Simulation summary

Crystal  Space group  System  Theory  Remark  Result
diamond (C)  -  substitutional lithium (Li_C), charge -2, spin 1/2, about C3v symmetry, nucleus: C with 4 C at 1.49 to 1.55 Å, 1.49 Å from the atom with the most spin, mean of 3 alike  r²SCAN on HSE06 geometries  in a test radical the isotropic part was over 25% off the all-electron value  isotropic ¹³C hyperfine coupling constant -13.0 MHz; dipolar ¹³C hyperfine coupling constant T (A∥ = a_iso + 2T) 1.44 MHz
4H-SiC  P6_3mc, No. 186  phosphorus–beryllium complex (P_C–Be_Si), 4H polytype, charge 0, spin 1/2, on the hexagonal site of Si and the quasi-cubic site of C, about C1 symmetry, nucleus: C with 4 Si at 1.88 to 1.90 Å, 3.27 Å from the atom with the most spin  PBEsol on HSE06 geometries  -  isotropic ¹³C hyperfine coupling constant 3.86 MHz; dipolar ¹³C hyperfine coupling constant T (A∥ = a_iso + 2T) 3.62 MHz; Voronoi spin population of the atom 0.033 electrons